Calculated properties

clean W(110) vs. amorphous SiO2 with 4.1 OH/nm², initial uptake of isopropoxodimethylaluminium after the inhibitor aniline (100 Pa; a full layer wherever it stays), precursor pressure of 10 Pa / transition-state theory on optB88-vdW//r2SCAN+rVV10 (no better than guessing on published processes) (remark: r2SCAN+rVV10 missed its lab check on sticking probabilities; first steps on ideal surfaces, not a film's selectivity; one patch of a glass that a learned potential made; the limits are for a further step that takes 1 s or no time; the reference surface relaxed to a lower form; the slab has a lower form; this approach missed its lab check on selectivity; uptake on SiO2 may be too high; uptake on W(110) is rough) / lower limit of the common logarithm of the W(110)-to-SiO2 uptake-rate ratio at 150 °C: -1.5 / lower limit of the common logarithm of the W(110)-to-SiO2 uptake-rate ratio at 250 °C: -5.1 / lower limit of the common logarithm of the W(110)-to-SiO2 uptake-rate ratio at 350 °C: -7.4 / upper bound on log10 of the uptake-rate ratio, W(110) to SiO2, at 150 °C: 0.0 / upper bound on log10 of the uptake-rate ratio, W(110) to SiO2, at 250 °C: 0.0 / upper bound on log10 of the uptake-rate ratio, W(110) to SiO2, at 350 °C: 0.0